Computed values

rev-vdW-DF2 predicts that the step in which adsorbed AlH(CH3)2 and adsorbed TaCl5 react to give adsorbed AlH(CH3)2Cl and adsorbed TaCl4 on Al-terminated Al3Ta(110) has a Ta–Cl distance in the transition state, breaking bond of 3.28 angstrom, a transition-state Al–Cl distance for the bond being formed of 2.67 angstrom, an abs(ν_imag) at the TS, rigid slab of 71 cm-1, a net Bader charge on the adsorbate in the activated complex of -2.81 e and a ZPVE correction to the forward barrier height of 0.00 eV.
rev-vdW-DF2 predicts that the TaN(10-11) surface reaction Ta(CH3)2Cl* → Ta(CH3)2* + Cl* (ε phase, N-terminated slab) has a Ta–Cl distance in the transition state, breaking bond of 2.89 angstrom, an abs(ν_imag) at the TS, rigid slab of 41 cm-1, a net Bader charge on the adsorbate in the activated complex of 0.11 e and a ZPVE correction to the forward barrier height of -0.03 eV.